First-principles data

We ran r2SCAN with semicore states on a Zn atom (bonded to 4 O at 1.84 to 2.19 Å) in low-density amorphous InGaZnO₄ (5.53 g/cm³) (defect-free, quenched sample 8) (remark: such values missed their lab check; a learned potential made the glass) and found that its ⁶⁷Zn quadrupole coupling C_Q (eQV_zz/h) is -40.3 MHz.